Calculated properties

| Crystal | System | Theory | Remark | O K-edge absorption onset shift relative to the same atom without the defect [eV] | O K-edge XAS spectral centroid relative to that of the same atom in the absence of the defect [eV] |
|---|---|---|---|---|---|
| amorphous In-Zn-O with In:Zn = 1:1 | O atom (neighbours Zn at 1.92 Å (which has 4 O), In at 2.18 Å (6 O), In at 2.23 Å (5 O), In at 2.38 Å (3 O); 3.76 Å from the defect) at an O vacancy (charge 0; the missing O was bonded to 2 In and 1 Zn; nearest metals In at 1.7 Å, Zn at 2.0 Å, In at 2.2 Å, In at 3.1 Å and Zn at 3.8 Å) | r²SCAN with half a core hole | such values missed their lab check; a learned potential made the glass | -0.30 | -0.13 |
| InGaZnO4 in the amorphous phase | O atom (of a hydroxyl; neighbours Ga at 1.88 Å (which has 4 O), Zn at 2.06 Å (5 O); H at 0.992 Å; 0.99 Å from the defect) at interstitial H (charge +1; as a hydroxyl; nearest metals Zn at 2.3 Å, Ga at 2.4 Å, Zn at 2.8 Å, In at 3.0 Å and Ga at 3.1 Å) | LAK with a full core hole on r²SCAN geometries | such values missed their lab check; a learned potential made the glass; the structure isn't a minimum in HSE06; includes a lasting rearrangement of the glass | 2.11 | 0.95 |
| In-Ga-Zn oxide (amorphous, 2:1:1 metal atomic ratio) | O atom (of a hydroxyl; neighbours Zn at 2.01 Å (which has 4 O), In at 2.22 Å (6 O), In at 2.37 Å (7 O); H at 0.967 Å; 0.97 Å from the defect) at interstitial H (charge +1; as a hydroxyl; nearest metals Zn at 2.3 Å, In at 2.6 Å, In at 2.7 Å, In at 2.9 Å and In at 2.9 Å) | r²SCAN with half a core hole | such values missed their lab check; a learned potential made the glass | 2.43 | 1.50 |
| amorphous In-Ga-Zn oxide (In:Ga:Zn = 4:1:1) | O atom (neighbours Ga at 1.88 Å (which has 4 O), In at 2.10 Å (5 O), In at 2.11 Å (4 O); 2.62 Å from the defect) at an O vacancy (charge 0; the missing O was bonded to 4 In; nearest metals In at 1.7 Å, In at 1.9 Å, In at 2.4 Å, In at 2.7 Å and In at 3.5 Å) | LAK with a full core hole on r²SCAN geometries | such values missed their lab check; a learned potential made the glass | -0.36 | -0.35 |
| In-Ga-Zn oxide (amorphous, 1:1:4 metal atomic ratio) | O atom (of a hydroxyl; neighbours Zn at 2.01 Å (which has 4 O), Zn at 2.12 Å (4 O), In at 2.14 Å (5 O); H at 1.011 Å; 1.01 Å from the defect) at interstitial H (charge +1; as a hydroxyl; nearest metals Zn at 2.3 Å, Zn at 2.4 Å, Zn at 2.4 Å, In at 2.5 Å and Zn at 2.6 Å) | LAK with a full core hole on r²SCAN geometries | such values missed their lab check; a learned potential made the glass; includes a lasting rearrangement of the glass | 1.75 | 1.51 |
| In-Ga-Zn oxide (amorphous, 1:3:6 metal atomic ratio) | O atom (of a hydroxyl; neighbours Zn at 2.03 Å (which has 4 O), Zn at 2.11 Å (5 O), In at 2.28 Å (5 O); H at 1.002 Å; 1.0 Å from the defect) at interstitial H (charge +1; as a hydroxyl; nearest metals Zn at 2.4 Å, Zn at 2.5 Å, Zn at 2.7 Å, Ga at 2.9 Å and In at 2.9 Å) | r²SCAN with half a core hole | such values missed their lab check; a learned potential made the glass | 2.36 | 1.41 |
| In-Ga-Zn oxide (amorphous, 5:1:6 metal atomic ratio) | O atom (of a hydroxyl; neighbours Zn at 2.02 Å (which has 4 O), In at 2.13 Å (5 O), In at 2.52 Å (6 O); H at 1.014 Å; 1.01 Å from the defect) at interstitial H (charge +1; as a hydroxyl; nearest metals Zn at 2.5 Å, In at 2.5 Å, Ga at 2.6 Å, Zn at 2.7 Å and Zn at 3.0 Å) | r²SCAN with half a core hole | such values missed their lab check; a learned potential made the glass; includes a lasting rearrangement of the glass | 1.99 | 1.65 |
| In-Ga-Zn oxide (amorphous, 2:1:2 metal atomic ratio) | O atom (neighbours Ga at 1.97 Å (which has 3 O), Zn at 2.01 Å (4 O), In at 2.15 Å (4 O), In at 2.32 Å (6 O); 2.5 Å from the defect) at an O vacancy (charge 0; the missing O was bonded to 1 In, 1 Ga and 1 Zn; nearest metals Ga at 1.5 Å, Zn at 1.6 Å, In at 2.2 Å, Zn at 3.3 Å and Zn at 3.4 Å) | r²SCAN with half a core hole | such values missed their lab check; a learned potential made the glass | -1.46 | -0.32 |
| In-Ga-Zn oxide (amorphous, 3:1:1 metal atomic ratio) | O atom (of a hydroxyl; neighbours In at 2.12 Å (which has 7 O), In at 2.18 Å (6 O); H at 0.992 Å; 0.99 Å from the defect) at interstitial H (charge +1; as a hydroxyl; nearest metals In at 2.4 Å, In at 2.8 Å, Zn at 2.8 Å, In at 2.8 Å and In at 2.9 Å) | r²SCAN with a full core hole | such values missed their lab check; a learned potential made the glass | 1.83 | 1.23 |
| amorphous In-Ga-Zn oxide (In:Ga:Zn = 3:1:2) | O atom (neighbours Ga at 1.86 Å (which has 4 O), Ga at 1.96 Å (4 O), In at 2.27 Å (5 O), In at 2.57 Å (6 O); 2.08 Å from the defect) at an O vacancy (charge 0; the missing O was bonded to 1 In, 2 Ga and 1 Zn; nearest metals In at 1.7 Å, Ga at 2.0 Å, Zn at 2.1 Å, Ga at 2.2 Å and In at 3.7 Å) | LAK with a full core hole on r²SCAN geometries | such values missed their lab check; a learned potential made the glass; it may ionize in a larger cell | -0.24 | -0.39 |
| In-Ga-Zn oxide (amorphous, 1:2:1 metal atomic ratio) | O atom (neighbours Ga at 1.82 Å (which has 4 O), Ga at 1.89 Å (5 O), In at 2.09 Å (5 O); 2.66 Å from the defect) at an O vacancy (charge 0; the missing O was bonded to 1 In, 2 Ga and 1 Zn; nearest metals Ga at 1.6 Å, In at 1.7 Å, Ga at 2.5 Å, Zn at 2.6 Å and In at 3.8 Å) | LAK with a full core hole on r²SCAN geometries | such values missed their lab check; a learned potential made the glass | -0.11 | -0.13 |
| In-Ga-Zn oxide (amorphous, 1:1:2 metal atomic ratio) | O atom (neighbours Zn at 1.94 Å (which has 4 O), In at 2.13 Å (5 O), In at 2.27 Å (4 O), In at 2.38 Å (5 O); 3.78 Å from the defect) at an O vacancy (charge 0; the missing O was bonded to 2 In and 1 Ga; nearest metals In at 2.0 Å, In at 2.4 Å, Ga at 2.6 Å, Zn at 3.1 Å and In at 3.8 Å) | r²SCAN with a full core hole | such values missed their lab check; a learned potential made the glass | 0.04 | -0.01 |
| In-Ga-Zn oxide (amorphous, 5:1:3 metal atomic ratio) | O atom (neighbours Ga at 1.82 Å (which has 4 O), Ga at 1.87 Å (3 O), Zn at 2.04 Å (5 O); 3.13 Å from the defect) at an O vacancy (charge 0; the missing O was bonded to 1 Ga and 2 Zn; nearest metals Ga at 1.6 Å, Zn at 1.7 Å, Zn at 1.8 Å, In at 3.0 Å and Ga at 3.4 Å) | r²SCAN with a full core hole | such values missed their lab check; a learned potential made the glass | -1.09 | 0.21 |
| Ga2O3 in the amorphous phase | O atom (neighbours Ga at 1.89 Å (which has 5 O), Ga at 2.05 Å (5 O), Ga at 2.07 Å (4 O), Ga at 2.16 Å (5 O); 3.45 Å from the defect) at an O vacancy (charge +2; the missing O was bonded to 3 Ga; nearest metals Ga at 2.4 Å, Ga at 2.5 Å, Ga at 2.6 Å, Ga at 3.5 Å and Ga at 3.5 Å) | LAK with a full core hole on r²SCAN geometries | such values missed their lab check; a learned potential made the glass; includes a lasting rearrangement of the glass | -0.12 | -0.13 |
| amorphous In-Ga-O with In:Ga = 1:1 | O atom (neighbours In at 2.19 Å (which has 4 O), In at 2.20 Å (5 O), In at 2.21 Å (6 O), In at 2.24 Å (5 O); 2.76 Å from the defect) at an O vacancy (charge 0; the missing O was bonded to 2 In and 1 Ga; nearest metals Ga at 1.7 Å, In at 1.9 Å, In at 2.0 Å, Ga at 3.7 Å and In at 3.7 Å) | LAK with a full core hole on r²SCAN geometries | such values missed their lab check; a learned potential made the glass; the structure isn't a minimum in HSE06 | -0.43 | -0.06 |
| In-Ga-Zn oxide (amorphous, 10:1:1 metal atomic ratio) | O atom (of a hydroxyl; neighbours In at 2.11 Å (which has 6 O), In at 2.13 Å (6 O); H at 0.973 Å; 0.97 Å from the defect) at interstitial H (charge +1; as a hydroxyl; nearest metals In at 2.6 Å, In at 2.6 Å, Ga at 2.7 Å, In at 3.1 Å and Zn at 3.2 Å) | r²SCAN with a full core hole | such values missed their lab check; a learned potential made the glass | 2.41 | 0.82 |
| amorphous In2O3 | O atom (of a hydroxyl; neighbours In at 2.20 Å (which has 5 O), In at 2.21 Å (5 O), In at 2.62 Å (6 O); H at 0.995 Å; 1.0 Å from the defect) at interstitial H (charge +1; as a hydroxyl; nearest metals In at 2.6 Å, In at 2.7 Å, In at 2.8 Å, In at 2.9 Å and In at 3.1 Å) | r²SCAN with half a core hole | such values missed their lab check; a learned potential made the glass | 2.28 | 1.57 |
| In-Ga-Zn oxide (amorphous, 1:3:2 metal atomic ratio) | O atom (neighbours Ga at 1.81 Å (which has 3 O), Ga at 1.90 Å (4 O), Zn at 2.09 Å (4 O); 2.7 Å from the defect) at an O vacancy (charge +2; the missing O was bonded to 2 Ga and 1 Zn; nearest metals Ga at 2.3 Å, Zn at 2.7 Å, Ga at 3.2 Å, Ga at 3.4 Å and Zn at 3.5 Å) | LAK with a full core hole on r²SCAN geometries | such values missed their lab check; a learned potential made the glass | -1.45 | -0.21 |